DFT results

According to DFT-r2SCAN, Ba6SnGeO2 (Fm-3m) has a volumetric mass density of 5.451 g/cm³, a nearest-neighbor distance averaged over all atoms of 2.936 angstrom, a unit cell dimension a of 10.85 angstrom, an average distance from Sn to its 12 nearest neighbors of 3.835 angstrom and an average distance from Ge to its 12 nearest neighbors of 3.835 angstrom. According to DFT-PBEsol, Ti2ZrNi (P4/mmm) has a volumetric mass density of 6.353 g/cm³, a nearest-neighbor distance averaged over all atoms of 2.683 angstrom, a unit cell dimension a of 3.035 angstrom, a unit-cell edge length c of 6.970 angstrom and a Zr-site bond length averaged over the 14 nearest neighbours of 3.054 angstrom. At the DFT-PBEsol level, Sr2Ir (Fm-3m) shows a volumetric mass density of 6.742 g/cm³, a nearest-neighbor distance averaged over all atoms of 3.086 angstrom, a unit cell dimension a of 7.127 angstrom and an Ir-site bond length averaged over the 8 nearest neighbours of 3.086 angstrom. At the DFT-r2SCAN level, Pt2CdZn (Pmmm) shows a volumetric mass density of 15.06 g/cm³, a nearest-neighbor distance averaged over all atoms of 2.724 angstrom, a unit cell dimension a of 2.919 angstrom, a unit-cell parameter b of 3.586 angstrom, a unit-cell edge length c of 5.982 angstrom and a Cd-site bond length averaged over the 12 nearest neighbours of 2.863 angstrom. At the DFT-r2SCAN level, AuCu (Pmma) shows a volumetric mass density of 14.88 g/cm³, a nearest-neighbor distance averaged over all atoms of 2.659 angstrom, a unit cell dimension a of 4.524 angstrom, a unit-cell parameter b of 2.798 angstrom, a unit-cell edge length c of 4.595 angstrom and a shortest interatomic distance involving Au of 2.659 angstrom. Experimentally, AuCu (tetra-auricupride, P4/mmm) has a density of 15.03 g/cm³. At the DFT-r2SCAN level, TiZn3Ga3 (R-3m) shows a volumetric mass density of 6.530 g/cm³, a nearest-neighbor distance averaged over all atoms of 2.681 angstrom, a unit cell dimension a of 5.362 angstrom, a unit-cell edge length c of 13.89 angstrom and a Ti-site bond length averaged over the 12 nearest neighbours of 2.733 angstrom. At the DFT-r2SCAN level, Ta2W2Ag (I4/mmm) shows a volumetric mass density of 16.30 g/cm³, a nearest-neighbor distance averaged over all atoms of 2.788 angstrom, a unit cell dimension a of 3.222 angstrom, a unit-cell edge length c of 16.43 angstrom and an Ag-site bond length averaged over the 8 nearest neighbours of 2.857 angstrom. According to DFT-r2SCAN, Ta6W4CuRh (I4/mmm) has a volumetric mass density of 16.72 g/cm³, a nearest-neighbor distance averaged over all atoms of 2.759 angstrom, a unit cell dimension a of 4.572 angstrom, a unit-cell edge length c of 18.88 angstrom, an average distance from Cu to its 14 nearest neighbors of 2.944 angstrom and an average distance from Rh to its 14 nearest neighbors of 2.948 angstrom. According to DFT-PBEsol, LaMn2Sb2 (P-3m1) (remark: doubtful) has a volumetric mass density of 6.624 g/cm³, a unit-cell edge length c of 7.269 angstrom and a La-site bond length averaged over the 6 nearest neighbours of 3.211 angstrom. At the DFT-r2SCAN level, L12 Ni3Co (Pm-3m) (biaxially strained by +1.6% in the (001) plane) (remark: doubtful: the cells may be in different spin or electronic states, so their differences needn't come from the stated change) shows a volumetric mass density of 9.155 g/cm³, a nearest-neighbor distance averaged over all atoms of 2.453 angstrom, a shortest center-to-vertex distance in the Co coordination polyhedron of 2.453 angstrom and a relative change in the (001) interplanar spacing of -2.718 %. According to DFT-r2SCAN, Ta2CrRuN2 (P4mm) has a volumetric mass density of 13.12 g/cm³, a nearest-neighbor distance averaged over all atoms of 2.101 angstrom, an average Cr nearest-neighbor distance of 2.039 angstrom and an average Ru nearest-neighbor distance of 2.103 angstrom. According to DFT-HSE06, Rb3TeF (Pm-3m) (+3% biaxial strain in the (001) plane) has a volumetric mass density of 3.735 g/cm³, a nearest-neighbor distance averaged over all atoms of 3.031 angstrom, a shortest center-to-vertex distance in the Te coordination polyhedron of 3.959 angstrom, a distance from tellurium to the furthest atom in its first coordination sphere of 4.045 angstrom and a relative change in the (001) interplanar spacing of -1.385 %. According to DFT-PBEsol, CsCl-type TlY (Pm-3m) has a volumetric mass density of 9.329 g/cm³, a nearest-neighbor distance averaged over all atoms of 3.237 angstrom, a unit cell dimension a of 3.737 angstrom and a Tl-site bond length averaged over the 8 nearest neighbours of 3.237 angstrom. In experiments on it, a = 3.751 Å (CsCl type, 298 K). At the r2SCAN+D3(BJ) level, Sc6S2Se2Te5 (C2/m) shows a volumetric mass density of 4.616 g/cm³, a nearest-neighbor distance averaged over all atoms of 2.684 angstrom, a unit cell dimension a of 20.56 angstrom, a unit-cell parameter b of 3.961 angstrom, a unit-cell edge length c of 10.31 angstrom and an angle β between the conventional lattice vectors a and c of 104.5 deg. At the DFT-r2SCAN level, MgZn5Se2Te4 (P3m1) shows a volumetric mass density of 5.168 g/cm³, a nearest-neighbor distance averaged over all atoms of 2.562 angstrom, a unit cell dimension a of 4.251 angstrom, a unit-cell edge length c of 20.93 angstrom and a Mg-site bond length averaged over the 4 nearest neighbours of 2.638 angstrom. According to DFT-r2SCAN, SrGaB2S2O4 (P-1) has a volumetric mass density of 3.695 g/cm³, a nearest-neighbor distance averaged over all atoms of 1.646 angstrom, a unit cell dimension a of 5.008 angstrom, a unit-cell parameter b of 5.505 angstrom, a unit-cell edge length c of 5.859 angstrom and an average O nearest-neighbor distance of 1.343 angstrom. According to DFT-r2SCAN, RuCu3Al4 (P4/mmm) has a volumetric mass density of 6.360 g/cm³, a nearest-neighbor distance averaged over all atoms of 2.554 angstrom, a unit cell dimension a of 3.043 angstrom, a unit-cell edge length c of 11.27 angstrom and a Cu-site bond length averaged over the 14 nearest neighbours of 2.744 angstrom. At the rVV10 level, ZrMo2Te6 (P-31m) shows a volumetric mass density of 6.939 g/cm³, a nearest-neighbor distance averaged over all atoms of 2.816 angstrom, a unit cell dimension a of 6.438 angstrom, a unit-cell edge length c of 6.991 angstrom and a Mo-site bond length averaged over the 6 nearest neighbours of 2.808 angstrom. According to r2SCAN+rVV10, PbAs2Te4 (R-3m) has a volumetric mass density of 6.926 g/cm³, a nearest-neighbor distance averaged over all atoms of 2.940 angstrom, a unit cell dimension a of 4.183 angstrom, a unit-cell edge length c of 41.18 angstrom and a Pb-site bond length averaged over the 6 nearest neighbours of 3.187 angstrom. According to DFT-r2SCAN, BaSrCu2Zn2 (P-3m1) has a volumetric mass density of 5.356 g/cm³, a nearest-neighbor distance averaged over all atoms of 2.818 angstrom, a unit cell dimension a of 4.392 angstrom, a unit-cell edge length c of 8.962 angstrom and a Cu-site bond length averaged over the 3 nearest neighbours of 2.536 angstrom. At the DFT-r2SCAN level, Nb2TaMo3 (Cmm2) shows a volumetric mass density of 10.83 g/cm³, a nearest-neighbor distance averaged over all atoms of 2.734 angstrom, a unit cell dimension a of 3.200 angstrom, a unit-cell parameter b of 4.586 angstrom, a unit-cell edge length c of 13.68 angstrom and a Ta-site bond length averaged over the 14 nearest neighbours of 2.998 angstrom. According to DFT-PBEsol, BaAg2Cl8 (I422) has a volumetric mass density of 3.425 g/cm³, a nearest-neighbor distance averaged over all atoms of 2.377 angstrom, a unit cell dimension a of 7.004 angstrom, a unit-cell edge length c of 12.58 angstrom and a mean first-shell distance ⟨R⟩ for the Cl site of 2.303 angstrom. According to DFT-r2SCAN, SrZnSi (I41md) has a volumetric mass density of 4.246 g/cm³, a nearest-neighbor distance averaged over all atoms of 2.762 angstrom, a unit cell dimension a of 4.367 angstrom, a unit-cell edge length c of 14.85 angstrom and a Zn-site bond length averaged over the 3 nearest neighbours of 2.499 angstrom. In the lab, SrZnSi (Ni2In type, P63/mmc) shows a density of 4.13 g/cm³ (direct density measurement). At the DFT-r2SCAN level, In2Ga4AsN3Sb2 (P1) shows a volumetric mass density of 6.187 g/cm³, a nearest-neighbor distance averaged over all atoms of 2.152 angstrom, a unit cell dimension a of 6.469 angstrom, a unit-cell parameter b of 6.606 angstrom, a unit-cell edge length c of 6.625 angstrom and an average distance from As to its 4 nearest neighbors of 2.493 angstrom. According to DFT-PBEsol, MgGdPtGe2 (I-4m2) has a volumetric mass density of 9.366 g/cm³, a nearest-neighbor distance averaged over all atoms of 2.620 angstrom, a unit cell dimension a of 4.085 angstrom, a unit-cell edge length c of 11.09 angstrom and a Gd-site bond length averaged over the 16 nearest neighbours of 3.287 angstrom. At the DFT-r2SCAN level, ZrTi2Ag (P4/mmm) shows a volumetric mass density of 6.562 g/cm³, a nearest-neighbor distance averaged over all atoms of 2.913 angstrom, a unit cell dimension a of 3.050 angstrom, a unit-cell edge length c of 8.022 angstrom and an Ag-site bond length averaged over the 8 nearest neighbours of 2.880 angstrom. At the DFT-r2SCAN level, BaCaIn2Al2Te8 (P422) shows a volumetric mass density of 4.890 g/cm³, a nearest-neighbor distance averaged over all atoms of 2.796 angstrom, a unit cell dimension a of 8.450 angstrom, a unit-cell edge length c of 7.047 angstrom, an average distance from Ba to its 8 nearest neighbors of 3.604 angstrom and an average distance from Ca to its 8 nearest neighbors of 3.439 angstrom. At the DFT-r2SCAN level, BaCuAl2 (R-3m) shows a volumetric mass density of 4.268 g/cm³, a nearest-neighbor distance averaged over all atoms of 2.790 angstrom, a unit cell dimension a of 4.275 angstrom, a unit-cell edge length c of 18.80 angstrom and a Cu-site bond length averaged over the 6 nearest neighbours of 2.529 angstrom. According to DFT-r2SCAN, RbKLiAs (P21/m) has a volumetric mass density of 2.682 g/cm³, a nearest-neighbor distance averaged over all atoms of 2.964 angstrom, a unit cell dimension a of 6.336 angstrom, a unit-cell parameter b of 6.052 angstrom, a unit-cell edge length c of 6.862 angstrom and an angle β between the conventional lattice vectors a and c of 103.7 deg. According to DFT-HSE06, NaAlMo2O8 (P-3m1) has a volumetric mass density of 3.607 g/cm³, a nearest-neighbor distance averaged over all atoms of 1.823 angstrom, a unit cell dimension a of 5.543 angstrom, a unit-cell edge length c of 6.400 angstrom and a Na-site bond length averaged over the 12 nearest neighbours of 2.886 angstrom. Measurements on NaAlMo2O8 (monoclinic, C2/c) find a density of 3.638 g/cm³ (theoretical density from crystal structure). According to DFT-r2SCAN, Y2GaAl (P4/mmm) has a volumetric mass density of 4.946 g/cm³, a nearest-neighbor distance averaged over all atoms of 3.095 angstrom, a unit cell dimension a of 3.576 angstrom, a unit-cell edge length c of 7.205 angstrom and a Ga-site bond length averaged over the 8 nearest neighbours of 3.085 angstrom. At the DFT-r2SCAN level, SrInAlSe4 (P4/nbm) shows a volumetric mass density of 4.463 g/cm³, a nearest-neighbor distance averaged over all atoms of 2.563 angstrom, a unit cell dimension a of 7.853 angstrom, a unit-cell edge length c of 6.580 angstrom and an average distance from Se to its 2 nearest neighbors of 2.508 angstrom.